First-principles data

r2SCAN, static, by perturbation theory gives FO₃PSn (space group R3, #146) a powder's static d of 1.79 pm/V and a static d for like polarisations in the best direction of 2.45 pm/V. r2SCAN, static, by perturbation theory predicts that H₃I₃PtRb₂ (space group P31m, #157) has a powder's static d of 6.22 pm/V and a static d for like polarisations in the best direction of 12.42 pm/V. r2SCAN, static, by perturbation theory gives As₂H₃O₉Ta (space group C2, #5) a powder's static d of 3.27 pm/V and a static d for like polarisations in the best direction of 6.46 pm/V. r2SCAN, static, by perturbation theory predicts that HLi₂O₄V (space group Pmn2₁, #31) has a powder's static d of 2.74 pm/V and a static d for like polarisations in the best direction of 6.63 pm/V. r2SCAN, static, by perturbation theory predicts that AsCs₂LiO₄ (space group Cmc2₁, #36) has a powder's static d of 1.07 pm/V and a static d for like polarisations in the best direction of 1.56 pm/V. r2SCAN, static, by perturbation theory gives BiCa₂O₆V (space group Cmc2₁, #36) a powder's static d of 1.88 pm/V and a static d for like polarisations in the best direction of 3.97 pm/V. r2SCAN, static, by perturbation theory predicts that AlLiTe₂ (space group I4̄2d, #122) has a powder's static d of 16.11 pm/V and a static d for like polarisations in the best direction of 22.01 pm/V. r2SCAN, static, by perturbation theory gives BiNaSTe (space group R3m, #160) a powder's static d of 35.96 pm/V and a largest static d for like polarisations of 52.02 pm/V. r2SCAN, static, by perturbation theory predicts that Br₃H₃PtRb₂ (space group P31m, #157) has a powder's static d of 4.14 pm/V and a largest static d for like polarisations of 8.31 pm/V. r2SCAN, static, by perturbation theory predicts that PbReO4Cl (space group P3m1) has a powder's static d of 10.33 pm/V and a largest static d for like polarisations of 15.52 pm/V. PBE, static, by perturbation theory gives BH₄Li (space group I4̄, #82) a powder's static d of 0.34 pm/V and a largest static d for like polarisations of 0.47 pm/V. r2SCAN, static, by perturbation theory gives F₆Hg₂Zr (space group R3, #146) a powder's static d of 6.14 pm/V and a static d for like polarisations in the best direction of 12.90 pm/V.